Computed values

GGA-PBE predicts that a neutral Co vacancy (V_{Co}) in ScTiCo4 in F-43m, #216 (24-atom supercell) (remark: doubtful) has a D(E) averaged from about 0.4 eV below to about 0.4 eV above E_F of 1.268 states/eV per atom, a DOS spin polarization near E_F of -36.63 %, a net spin magnetization integrated over the cell of 10.39 Bohr magnetons and a max. atomic spin moment m_s of 1.072 Bohr magnetons.
GGA-PBEsol gives the hafnium zirconate(001) surface in P21/c, #14 (slab thickness = 5.4 Å) an ionization energy of 6.75 eV.
HSEsol predicts that YIn2N3 in Immm, #71 has a calculated E_g (direct) of 1.446 eV.
r²SCAN+D3(BJ) gives a neutral S vacancy (V_{S}) (site 3 of 4) in NbW3S8 in Pmm2, #25 (24-atom cell, μ_i = μ_i(pure element)) a ΔE_f of 3.39 eV.
GGA-PBEsol predicts that the Sb4Te5Se(010) surface in Cm, #8 (slab thickness = 6.3 Å) has a mean nearest-neighbour distance of 2.793 Å, a film thickness t from the outermost nuclear positions of 6.342 Å and a minimum interatomic distance of 2.561 Å.
HSE06@PBE gives a freestanding sheet of Bi3SbTe6 in Pm, #6 (3 monolayers) a calculated VBM–CBM gap of 0.64 eV.
GGA-PBEsol predicts that the wurtzite lithium bromide(10-10) surface in P63mc, #186 (slab thickness = 14.3 Å) has a mean nearest-neighbour distance of 2.484 Å, a film thickness t from the outermost nuclear positions of 12.21 Å and a minimum interatomic distance of 2.406 Å.
rev-vdW-DF2 gives a freestanding sheet of zinc dichloride in R-3m, #166 (2 monolayers) a mean nearest-neighbour distance of 2.473 Å, a thickness d from the bottommost to the topmost atom of 8.623 Å and an avg. interlayer spacing of 5.864 Å.